Calculated properties

At the PBEsol level, the band of the antisymmetric C-H stretch of CH3 bonded to Si (6 modes per cell) at the reacting site before the step O-SiMe3* + InMe3 → O-InMe2* + SiMe4 (earlier: SiMe3(NMe2) binds at O-H and loses NMe2 as HNMe2) on hydroxylated (101) face of α-cristobalite SiO2 with 4.9 OH nm⁻² present as single silanols (1.6 nm² cell) (remark: such values missed their lab check in r2SCAN+rVV10) shows an intensity-weighted mean harmonic frequency of 3036 cm⁻¹.